Calculated properties

DFT (PBEsol) predicts that a (101) slab of ScTiRu2 intermetallic [P4/mmm, tetragonal] has an E_surf of 2.6 J/m².

r2SCAN meta-GGA predicts that a (11-21) slab of tungsten rhenium silicide (WReSi2) [P-6m2, hexagonal] has an E_surf of 2.8 J/m².

r2SCAN meta-GGA gives the (11-20) surface of MgBe7O8 [P3m1] an E_surf of 1.2 J/m².

r2SCAN meta-GGA predicts that a (110) slab of C32Si31Ti [P-43m, cubic] has an E_surf of 3.0 J/m².

r2SCAN meta-GGA predicts that a (001) slab of AgAl3As2Se2 [P-4m2, tetragonal] (remark: may be polar) has an E_surf of 1.0 J/m².

r2SCAN meta-GGA gives a (001) slab of AgInO8Se2 [C2/m, monoclinic] (remark: may be polar) an E_surf of 0.9 J/m².

r2SCAN meta-GGA predicts that a (10-2) slab of sodium lithium lutetium oxide (Na3Li3Lu4O9) [P21/m, monoclinic] has an E_surf of 1.0 J/m².

r2SCAN meta-GGA predicts that a (101) slab of HfTa8MoGa2 intermetallic [Cccm, orthorhombic] has an E_surf of 2.4 J/m².

r2SCAN+rVV10 predicts that a (110) slab of LiScAu intermetallic [Cmcm, orthorhombic] (alternate slab termination) has an E_surf of 1.3 J/m².

r2SCAN meta-GGA predicts that a (11-2) slab of O8SiTe2 [P2/c, monoclinic] has an E_surf of 1.0 J/m².

r2SCAN meta-GGA predicts that a (11-21) slab of chromium vanadium nitride (CrV3N4) [P-6m2, hexagonal] (spin polarization neglected) has an E_surf of 3.1 J/m².

r2SCAN meta-GGA gives a (0001) slab of samarium nickel phosphide (SmNiP) [P63/mmc, hexagonal] (spin polarization neglected) an E_surf of 1.8 J/m².

r2SCAN meta-GGA gives a (110) slab of cesium mercury cadmium fluoride (Cs2HgCdF6) [Fm-3m, cubic] an E_surf of 0.5 J/m².

r2SCAN meta-GGA predicts that a (0001) slab of manganese iron aluminum nitride (MnFeAl4N6) [R3m, rhombohedral] has an E_surf of 1.4 J/m².

r2SCAN meta-GGA gives a (100) slab of barium chromium osmium oxide (Ba2CrOsO6) [Fm-3m, cubic] (remark: may be polar) an E_surf of 1.3 J/m².

r2SCAN meta-GGA predicts that a (101) slab of KN11Si2Sr2V4 [P4bm, tetragonal] (remark: may be polar) has an E_surf of 1.6 J/m².

r2SCAN+U predicts that a (001) slab of rubidium nickel gallium oxide (RbNi2GaO6) [C2/m, monoclinic] (spin polarization neglected) has an E_surf of 0.4 J/m².

r2SCAN meta-GGA predicts that the (102) surface of Pb2LaCu3O7 [Pmmm] (remark: perhaps lowered by a distortion) has an E_surf of 0.5 J/m².

r2SCAN+rVV10 predicts that a (012) slab of mercury gallium chloride (Hg2GaCl5) [P2/c, monoclinic] (remark: perhaps lowered by a distortion) has an E_surf of 0.2 J/m².

r2SCAN+rVV10 gives a (012) slab of cesium thallium arsenide (Cs2TlAs7) [P212121, orthorhombic] an E_surf of 0.3 J/m².

r2SCAN+rVV10 gives the (11-1) surface of Cd2In6Sn2AsP9 [C2] (remark: may be polar) an E_surf of 0.9 J/m².

r2SCAN meta-GGA predicts that a (0001) slab of cobalt aluminum oxide (CoAlO3) [R3c, rhombohedral] (spin polarization neglected) (remark: may be polar) has an E_surf of 2.1 J/m².

r2SCAN meta-GGA predicts that a (100) slab of AsLaP2Si [Pna21, orthorhombic] has an E_surf of 0.7 J/m².

r2SCAN meta-GGA predicts that the (211) surface of Ac4Si3 [I-43d] has an E_surf of 0.9 J/m².

DFT (PBEsol) gives the (113) surface of Cu2In3Sn [Fmm2] an E_surf of 0.7 J/m².

r2SCAN meta-GGA predicts that the (0001) surface of Ti3BeB5 [P-62m] has an E_surf of 4.1 J/m².

r2SCAN meta-GGA predicts that a (10-14) slab of scandium bismuth sulfide (Sc2BiS) [R-3m, rhombohedral] has an E_surf of 0.5 J/m².

r2SCAN meta-GGA gives a (103) slab of hafnium tantalum phosphide (HfTaP2) [Imm2, orthorhombic] an E_surf of 1.9 J/m².

r2SCAN meta-GGA gives a (21-30) slab of zirconium niobium oxide (ZrNb3O6) [P6322, hexagonal] an E_surf of 1.6 J/m².

r2SCAN meta-GGA gives a (100) slab of copper cobalt oxide (CuCo3O6) [C2/m, monoclinic] an E_surf of 0.9 J/m².

r2SCAN+rVV10 predicts that a (011) slab of magnesium niobium oxide (MgNb2O4) [Pnnm, orthorhombic] has an E_surf of 2.1 J/m².

r2SCAN meta-GGA gives a (0001) slab of indium gallium selenide (In7GaSe8) [R3m, rhombohedral] an E_surf of 0.0 J/m².